Simulation summary

With HSE06, we obtain for Mg$_{8}$Pd$_{2}$Sn$_{3}$(100) surface (Cmmm) (film 4.3 angstroms in thickness) (remark: doubtful: it includes the strain energy of another functional's geometry) an E$_{surf}$ of 0.54 J m⁻².